Task: estimate the DFT-r2SCAN result for trigonal CO2 [P3121].
Answer: calculated energy gap 6.91 eV